Mn₂FeO₄ in C2/m was studied in r²SCAN+U, where its manganese 3d density of states at the Fermi energy per eV per manganese atom equals 0.51, its iron 3d density of states at the Fermi energy per eV per iron atom equals 0.27 and its oxygen 2p density of states at the Fermi energy per eV per oxygen atom equals 0.18. HfZrIrCu in F-43m was studied in DFT-r2SCAN, where its bulk modulus K equals 172 GPa. Within DFT-r2SCAN, Ni₃CuGa₂ in P3̄m1 is found to have an E_form of -0.29 eV per atom. La2RuIrIn4 in Amm2 was studied in DFT-r2SCAN, where its interband contribution to ε2 at 3 eV equals 17 and its interband contribution to ε2 at 5 eV equals 8.4. Cu3MnSe2S2 in Cmm2 was studied in DFT-r2SCAN, where its principal EFG component Vzz at the Mn site equals -0.55 ×10²¹ V/m², its EFG asymmetry (Mn) equals 0.87, its size of the Mn NMR quadrupolar coupling CQ equals 4.42 MHz, its maximum manganese nuclear quadrupole resonance (NQR) frequency equals 1.19 MHz, its principal EFG component Vzz at the Se site equals 9.18 ×10²¹ V/m² and its EFG asymmetry (Se) equals 0.06. Within DFT-r2SCAN, W₂As₃ in P2₁/m is found to have a D(EF) of 0.35 per eV per atom. MnCu₆Au₅ in Immm was studied in DFT-r2SCAN, where its Mn atomic magnetic moment μ(Mn) equals 4.09 μB. Within DFT-r2SCAN, Ge3Si13 in P1 is found to have a bandgap pressure coefficient αP of -17.6 meV/GPa, a calculated volumetric deformation potential of the energy gap of 1.63 eV, a calculated logarithmic volume derivative of the minimum direct bandgap of 1.36 eV and a bulk modulus B of 92.4 GPa. Within DFT-HSE06, Li₅CrBr₂Cl₆ in Cmmm is found to have a calculated smallest valence-to-conduction band separation at the same k-point of 3.57 eV. anti-K2NiF4-type Ba₄Sb₂O was studied in r²SCAN+rVV10, where its splitting of the top two valence bands equals 0.00 eV. 189Os Mössbauer spectroscopy of PbCrOsO₆ in P312 was studied in DFT-r2SCAN, where its Os isomer shift relative to a ¹⁸⁹Ir source equals -1.26 mm/s. Within r²SCAN+U, Ba₂CrNbO₆ in Fm3̄m is found to have a volume of 13.1 Å³/atom.